Calculated properties

CaZn2Ga2 in I4/mmm was studied in r²SCAN, where its ħω_p equals 6.38 eV, its square root of the mean-square Fermi velocity equals 9.89 ×10⁵ m/s, its resistivity–mean free path product (ρλ) equals 12.3 ×10⁻¹⁶ Ω m², its min. plasma freq. equals 6.00 eV, its highest plasma frequency ω_p in any direction equals 7.09 eV and its resistivity–mean free path product along the best axis equals 10.3 ×10⁻¹⁶ Ω m².

Cu2PdTi2 in P4/nmm was studied in r²SCAN, where its ħω_p equals 3.16 eV, its square root of the mean-square Fermi velocity equals 3.71 ×10⁵ m/s, its resistivity–mean free path product (ρλ) equals 18.6 ×10⁻¹⁶ Ω m², its min. plasma freq. equals 1.13 eV, its highest plasma frequency ω_p in any direction equals 3.79 eV and its resistivity–mean free path product along the best axis equals 13.0 ×10⁻¹⁶ Ω m².

PaMn2O6 in I4/mmm was studied in r2SCAN+U, where its ħω_p equals 3.26 eV, its square root of the mean-square Fermi velocity equals 5.20 ×10⁵ m/s, its resistivity–mean free path product (ρλ) equals 31.2 ×10⁻¹⁶ Ω m², its min. plasma freq. equals 0.19 eV, its highest plasma frequency ω_p in any direction equals 3.98 eV and its resistivity–mean free path product along the best axis equals 20.9 ×10⁻¹⁶ Ω m².

Within r²SCAN, Sc6Ge2Te3Se in C2/m is found to have a ħω_p of 3.23 eV, a square root of the mean-square Fermi velocity of 4.84 ×10⁵ m/s, a resistivity–mean free path product (ρλ) of 23.8 ×10⁻¹⁶ Ω m², a min. plasma freq. of 2.57 eV, a highest plasma frequency ω_p in any direction of 3.61 eV and a resistivity–mean free path product along the best axis of 19.2 ×10⁻¹⁶ Ω m².

Cu2Mg4Y in P42/mnm was studied in r²SCAN, where its ħω_p equals 4.91 eV, its square root of the mean-square Fermi velocity equals 5.77 ×10⁵ m/s, its resistivity–mean free path product (ρλ) equals 12.8 ×10⁻¹⁶ Ω m², its min. plasma freq. equals 4.75 eV, its highest plasma frequency ω_p in any direction equals 5.23 eV and its resistivity–mean free path product along the best axis equals 11.4 ×10⁻¹⁶ Ω m².

YMnSi in Pnma was studied in r²SCAN, where its ħω_p equals 1.85 eV, its square root of the mean-square Fermi velocity equals 1.71 ×10⁵ m/s, its resistivity–mean free path product (ρλ) equals 26.5 ×10⁻¹⁶ Ω m², its min. plasma freq. equals 1.69 eV, its highest plasma frequency ω_p in any direction equals 2.05 eV and its resistivity–mean free path product along the best axis equals 21.7 ×10⁻¹⁶ Ω m².

Within r²SCAN, Al2Au2La in I4/mmm is found to have a ħω_p of 5.14 eV, a square root of the mean-square Fermi velocity of 6.75 ×10⁵ m/s, a resistivity–mean free path product (ρλ) of 13.5 ×10⁻¹⁶ Ω m², a min. plasma freq. of 4.14 eV, a highest plasma frequency ω_p in any direction of 5.58 eV and a resistivity–mean free path product along the best axis of 11.5 ×10⁻¹⁶ Ω m².

Within r2SCAN+rVV10, Ca2AcSnN in P4/mmm is found to have a ħω_p of 0.88 eV, a square root of the mean-square Fermi velocity of 5.55 ×10⁵ m/s, a resistivity–mean free path product (ρλ) of 381 ×10⁻¹⁶ Ω m², a min. plasma freq. of 0.39 eV, a highest plasma frequency ω_p in any direction of 1.04 eV and a resistivity–mean free path product along the best axis of 280 ×10⁻¹⁶ Ω m².